Ca7B2 (Pmc21)
functional: r²SCAN
heat of formation: -0.10 eV/atom

IrSi₂ (#225)
functional: r²SCAN
ρ_calc: 9.02 g cm⁻³
signed distance to the hull of all other phases (positive above): 58 meV atom⁻¹
atomisation energy per atom: 6.02 eV/atom
electronic density of states at the Fermi level N(EF): 0.31 per eV per atom

Ni₁₈Mg₆Ge₈Si₇ (#200), nonmagnetic calculation
functional: r²SCAN
heat of formation: -0.36 eV/atom

BaHgGe2O6 (Pbcn)
functional: r²SCAN
mean atomic volume: 16.0 Å3/atom

Ni₅Sc (#191)
functional: r²SCAN
ρ_calc: 7.50 g cm⁻³
signed distance to the hull of all other phases (positive above): 14 meV atom⁻¹
atomisation energy per atom: 4.81 eV/atom
electronic density of states at the Fermi level N(EF): 0.71 per eV per atom

KLi3TiS4 (P-43m)
functional: HSEsol
calculated electronic band gap: 3.88 eV

calcite-type VBO₃ (#167)
functional: classical Monte Carlo in a field (on HSE06's couplings and r²SCAN+U's moments)
peak volumetric MCE entropy change (ΔB = 5 T): 94 mJ/(cm³ K)
peak specific magnetic entropy change (ΔB = 5 T): 23.2 J/(kg K)

LaSc(BH4)6 (P-31c)
functional: r²SCANh
mean atomic volume: 10.4 Å3/atom

FeCoLi₄S₄ (#23)
functional: r²SCAN
calculated Eg (direct): 0.66 eV

CoZnPF (Cmc21)
functional: the learned potential PET-OMATPES, at its own relaxed structure and not DFT's
volume after relaxation with a machine learning potential: 12.19 Å3/atom
MLFF-predicted E_form after MLFF relaxation: -1.176 eV/atom
ML-potential decomposition energy (negative if stable, all structures relaxed with the same potential): 61 meV atom⁻¹

CsPbVSe4 (P212121)
functional: HSE06
calculated electronic band gap: 2.09 eV

Sc2In2N3 (P3m1)
functional: r²SCAN
heat of formation: -1.22 eV/atom

CuLaSiTe₄ (#111), nonmagnetic calculation
functional: r²SCAN+rVV10
mean atomic volume: 29.6 Å3/atom

BN (P63/mmc)
functional: HSE06+D3
net magnetic moment μ: 0.00 μ_B/atom

Mn₃Zr₂Ge (#194), (0001)-oriented surface
functional: r²SCAN
vacuum work function: 3.63 eV

Sr2Al2O5 (Pbca)
functional: r²SCAN
ρ_calc: 4.18 g cm⁻³
signed distance to the hull of all other phases (positive above): 18 meV atom⁻¹
atomisation energy per atom: 6.02 eV/atom

AlYB₂O₆ (#15)
functional: r²SCAN
net magnetic moment μ: 0.00 μ_B/atom

PtGaTaTe5 (P31m)
functional: r²SCAN+rVV10
remark: the magnetic order is undecided
max. atomic moment: 0.38 μB
magnetization: 0.00 T
abs((N_↑ − N_↓)/(N_↑ + N_↓)) at EF: 0.00 %
ferromagnetic stabilization energy relative to the lowest competing magnetic order: -1 meV per magnetic atom

Mo₄Te₃ (#11)
functional: r²SCAN+rVV10
net magnetic moment μ: 0.00 μ_B/atom

α-NaFeO2-type HfSrN₂ (#166)
functional: r²SCAN
heat of formation: -1.62 eV/atom

HfV2Co (Cm)
functional: r²SCAN
remark: the magnetic order is undecided
net magnetic moment μ: 0.14 μ_B/atom

Nb₆InTe₃Se₅ (#174), (12-30)-oriented surface
functional: r²SCAN
specific surface energy: 0.75 J m-2

PtIrCoFe₆ (#164)
functional: r²SCAN
max. atomic moment: 3.20 μB
magnetization: 2.16 T
abs((N_↑ − N_↓)/(N_↑ + N_↓)) at EF: 43 %
ferromagnetic stabilization energy relative to the lowest competing magnetic order: 85 meV per magnetic atom

FeHfP (#62)
functional: r²SCAN
calculated electronic band gap: 0.00 eV

NiAgF₃ (#62)
functional: r²SCAN+U
max. atomic moment: 1.74 μB
magnetization: 0.00 T
ferromagnetic stabilization energy relative to the lowest competing magnetic order: -51 meV per magnetic atom

CdMgNd₂Fr₂Po₆ (#11)
functional: HSE06
remark: 4f levels left out
calculated electronic band gap: 1.75 eV

Ru₂O₆S (#135)
functional: r²SCAN+rVV10
net magnetic moment μ: 0.00 μ_B/atom

GaGe₂Bi (#122)
functional: r²SCAN+rVV10
ρ_calc: 6.48 g cm⁻³
signed distance to the hull of all other phases (positive above): 107 meV atom⁻¹
atomisation energy per atom: 3.31 eV/atom
electronic density of states at the Fermi level N(EF): 0.07 per eV per atom

FeK₄Te₃ (#62)
functional: r²SCAN
mean atomic volume: 40.7 Å3/atom

ZnBa₂As₂ (#72), (1 1 0)-oriented surface
functional: r²SCAN
specific surface energy: 0.50 J m-2

Be₂Co₃V (#51)
functional: r²SCAN
ρ_calc: 7.03 g cm⁻³
signed distance to the hull of all other phases (positive above): 53 meV atom⁻¹
atomisation energy per atom: 4.61 eV/atom
electronic density of states at the Fermi level N(EF): 0.12 per eV per atom

NiBe (P213)
functional: r²SCAN
net magnetic moment μ: 0.00 μ_B/atom